Calculations on a surface Zr atom (bonded to 6 O; 1.3 Å below the adsorbate-free surface's top heavy atom) beside the adsorbed product of the step OH* + aniline → NHPh* + H2O on hydroxylated monoclinic ZrO2(-111), with 4.5 bridging OH per nm² (coverage 0.75 per nm²) with r2SCAN+rVV10 (remark: the product may have lower forms) yield a smallest bond length d(Zr–O) of 1.97 Å and a Zr-O bond length (max) of 2.20 Å.